Computed values

When Pb2ZrTiO6 (I4mm) is calculated with DD-r2SCANH with spin-orbit coupling, the calculated band gap is 3.6 eV.
When PbGeTe$_2$ (R3m, No. 160) is calculated with HSE06, the calculated band gap is 1.1 eV.
We ran r2SCAN on K$_2$Li$_2$ZrSe$_4$ (C222, No. 21) and found that its calculated band gap is 2.7 eV.
We ran r2SCAN+rVV10 on sulvanite-type Cu$_3$NbS$_4$ and found that its calculated band gap is 1.8 eV.
When CuGaTe$_2$ (C222, No. 21) is calculated with r2SCAN+rVV10, the calculated band gap is 0.6 eV. In the lab, CuGaTe2 (chalcopyrite, I-42d) shows a band gap of 1.2 eV (300 K).
We ran HSE06 on SnICl (Pnma, No. 62) and found that its calculated band gap is 3.1 eV.
We ran r2SCAN on Mn$_2$Os$_7$C (P-6m2, No. 187) and found that its calculated band gap is 0.0 eV.
We ran r2SCAN+rVV10 on Na$_2$HfCl$_6$ (P2$_1$2$_1$2$_1$, No. 19) and found that its calculated band gap is 4.6 eV.
When ordered CaGe$_{0.5}$Si$_{0.5}$ (Amm2, No. 38) is calculated with r2SCAN, the calculated band gap is 0.0 eV.
When La$_2$O$_2$Te (P-3m1, No. 164) is calculated with r2SCAN+rVV10, the calculated band gap is 1.5 eV.
We ran vdW-DF-cx on LiCuS (Cmcm, No. 63) and found that its calculated band gap is 1.2 eV. Measurements on LiCuS (phase not stated) find an optical gap of 2.0 eV (indirect transition assumed, sputtered film, optical transmission and reflection).
We ran HSE06 on Ag$_3$TeCl (R3, No. 146) and found that its calculated band gap is 1.6 eV.
When Ca3(BH4)3As (P-43m) is calculated with HSE06, the calculated band gap is 2.4 eV.
When LiSi$_5$BO$_{12}$ (P2$_1$, No. 4) is calculated with HSE06, the calculated band gap is 7.5 eV.
We ran HSE06 on Na$_4$SrP$_2$ (R-3m, No. 166) and found that its calculated band gap is 1.5 eV.
We ran r2SCAN+rVV10 on Hg3Te2I2 (C2) (no spin) and found that its calculated band gap is 1.8 eV. Experimentally, Hg3Te2I2 (C2/c) has a band gap of 1.93 eV.
We ran r2SCAN on Na15Sn4 (I-43d) and found that its calculated band gap is 0.0 eV.
We ran optB88-vdW on rhombohedral Bi2Te3 (R-3m) and found that its calculated band gap is 0.4 eV. Measurements on Bi2Te3 (R-3m) find a band gap of 0.15 eV (300 K).
We ran r2SCAN on Zr5Rh3N (P63/mcm) and found that its calculated band gap is 0.0 eV.
We ran optB86b-vdW on KPb$_2$Se$_2$Br (I4/mmm, No. 139) and found that its calculated band gap is 1.1 eV.
When V$_2$S$_5$ (C2/m, No. 12) is calculated with PBEsol, the calculated band gap is 0.0 eV.
We ran HSE06 on NaLiF2 (P3m1) and found that its calculated band gap is 8.6 eV.
We ran DD-r2SCANH with spin-orbit coupling on RbHf$_2$N$_3$ (I4/mmm, No. 139) and found that its calculated band gap is 2.7 eV.
We ran HSE06 on RbNaSn2F6 (R-3) and found that its calculated band gap is 4.0 eV.